{"compound": "ordered MgHf0.5Zr1.5N3", "space_group": "P3m1", "system": "(10-14) face", "method": "DFT-r2SCAN", "surface energy γ [J m-2]": 1.87}
{"compound": "Sr4Ga8Ge15", "space_group": "I-42m", "system": "(211) surface", "method": "r2SCAN+rVV10", "remark": "may be polar", "surface energy γ [J m-2]": 1.05}
{"compound": "GeAs4Se8", "space_group": "F-43m", "method": "DFT-HSE06", "theoretical smallest direct gap [eV]": 1.49}
{"compound": "trigonal YOF", "system": "temperature: 300, grain: 20", "method": "DFT-r2SCAN", "lattice thermal conductivity along the most conductive direction at 300 K (BTE, r2SCAN) [W/m-K]": 8.47, "Tr(κ_L)/3 of the isotopically pure material at 300 K (BTE, r2SCAN functional) [W/m-K]": 7.60, "four-phonon scattering fraction for heat-carrying modes at 300 K from the Boltzmann transport equation with r2SCAN [%]": 5.0, "phonon mean-free-path at a normalised accumulated thermal conductivity of 0.5 at 300 K (Peierls–Boltzmann equation, r²SCAN) [nm]": 20.4, "lattice contribution to the thermal conductivity along a at 300 K (Boltzmann transport, r2SCAN functional) [W/m-K]": 8.47, "r2SCAN lattice thermal conductivity κ_L in the b direction at 300 K from the phonon Boltzmann equation [W/m-K]": 8.47}